1. clean Si-Co-Si trilayer-terminated CoSi2(111), surface Co atom (bonded to 7 Si, and to Zr of the adsorbate; 0.6 Å below the adsorbate-free surface's top heavy atom; one of 3 alike) beside reacted ZrCl4 (split into Cl3Zr (on Co and Si) and Cl (on Co and Si)), 0.91 nm⁻² coverage: r2SCAN+rVV10 (remark: other products may be lower) d_min(Co–Si) 2.26 Å, max. Co-Si bond distance 2.36 Å, distance from surface Co to the bonded Zr atom of the adsorbate 2.95 Å